Calculations on Al4AsSb3 in R3m ((0001) biaxial strain, ε = +3%) with PBEsol yield a lattice parameter a of 4.399 Å, a c-axis lattice parameter of 41.18 Å, a mass per unit volume of 3.957 g/cm³, an average nearest-neighbour interatomic distance of 2.611 Å, a minimum distance from Al to its nearest neighbors of 2.469 Å and a longest Al–neighbour distance in the first coordination sphere of 2.685 Å.

Calculations on AuCdSn2 in P-6m2 with PBE yield a lattice parameter a of 4.551 Å, a c-axis lattice parameter of 11.53 Å, a mass per unit volume of 8.783 g/cm³, an average nearest-neighbour interatomic distance of 2.895 Å, a minimum distance from Sn to its nearest neighbors of 2.876 Å and a longest Sn–neighbour distance in the first coordination sphere of 3.121 Å.